First-principles data

[r²SCAN shifted to the HSE06 gap + SOC] CaI2 (space group P-3m1): onset of direct absorption at 1 per μm = 4.98 eV, calculated onset above band gap = 0.71 eV, onset of direct absorption at 10 per μm = 5.03 eV, direct absorption at 589 nm = 0.00 per μm, efficiency of an ideal solar cell 0.5 μm thick by direct absorption = 0.0 %
[r²SCAN+rVV10] Bi2Hg (space group #139): width of hyperbolic range = 0.00 eV, mean interband ε2 from 800 to 2500 nm = 17
[r2SCAN] ScMg2Hf (space group P4mm): states at Fermi level with spin-orbit coupling = 0.38 per eV per atom, cohesive energy with spin-orbit coupling = 3.40 eV/atom
[r2SCAN] RhScLa (space group #129) (remark: elastically unstable): density = 6.63 g/cm³
[r2SCAN] V2TiC2 (space group #166): permittivity at 633 nm (ε1) = 1.5, permittivity at 633 nm (ε2) = 22
[r²SCAN+rVV10] RhKP (space group #129): unscreened plasma energy of free electrons = 3.04 eV, least unscreened plasma energy over polarisations = 0.81 eV, lowest plasmon = 5.91 eV, sunlight absorbed by an opaque piece = 61 %, daylight through a 10 nm film = 56 %, width of hyperbolic range = 0.35 eV
[r2SCAN] GdLa3O4Cl4 (space group #25): energy above hull = 7 meV/atom, cohesive energy = 6.17 eV/atom, density = 5.65 g/cm³
[r²SCAN+rVV10] AuSrNaSe2 (space group #13): calculated least direct gap with spin-orbit coupling = 2.66 eV